DFT results

We ran WC on NbRuP (010) (No. 62) (film 7.4 angstroms in thickness) and found that its density of states within about 0.2 eV of the Fermi level is 0.745 states/eV per atom. We ran HISS on Sr2PdAg (No. 225) and found that its density of states within about 0.2 eV of the Fermi level is 0.426 states/eV per atom and its mean Fermi velocity is 7.437 10⁵ m/s. We ran LDA on YMn4Si2 (100) (No. 65) (film 9.6 angstroms in thickness) and found that its density of states within about 0.2 eV of the Fermi level is 0.924 states/eV per atom. When a (001) film of CsF2 (about 11 Å thick) is calculated with HSE06 (remark: doubtful: the average over energy may be far from the value at the Fermi level itself, and can even change the other way), the density of states within about 0.2 eV of the Fermi level is 0.890 states/eV per atom. We ran HSE06 on W3B2 (101) (No. 127) (film 7.0 angstroms in thickness) and found that its density of states within about 0.2 eV of the Fermi level is 0.421 states/eV per atom. When RaCrS2 (100) (No. 129) (film 9.2 angstroms in thickness) is calculated with optPBE-vdW, the density of states within about 0.2 eV of the Fermi level is 0.357 states/eV per atom, the spin polarisation near the Fermi level is 99.95 % and the largest spin moment on one atom is 3.594 μB. When La5NS4 (110) (No. 139) (film 11.5 angstroms in thickness) is calculated with HSE06, the density of states within about 0.2 eV of the Fermi level is 0.366 states/eV per atom. When IrRhZnSi (110) (No. 216) (film 10.4 angstroms in thickness) is calculated with r2SCAN, the density of states within about 0.2 eV of the Fermi level is 0.362 states/eV per atom.